Calculated properties

Q: What does DFT (r2SCAN) give for KGaTe₂ [I-42d]?
A: The E_form is -0.8 eV/atom.

Q: What does SevenNet-0 (machine-learned potential) give for PdPt₅NiSn [Pmmm]?
A: The E_form is -0.2 eV/atom.

Q: What does DFT (r2SCAN) give for Sr₂ZnPBi [Cmc2₁]?
A: The E_form is -1.0 eV/atom.

Q: What does hybrid DFT (HSE06) give for Ba₄PBr₅ [Immm]?
A: The E_form is -2.2 eV/atom.

Task: estimate the PET-OMAD-S (machine-learned potential) result for SrRhZn [P4/nmm].
Answer: E_form -0.3 eV/atom

Task: estimate the DFT (PBEsol) result for Hf4Bi2SbP [P-3m1].
Answer: E_form -0.6 eV/atom

Task: estimate the DFT (LDA) result for Mg₂Zn₃SSe₄ [P1].
Answer: E_form -0.9 eV/atom

Task: estimate the DFT (PBEsol) result for Ag₂CdGeSeTe₃ [Cm].
Answer: E_form -0.1 eV/atom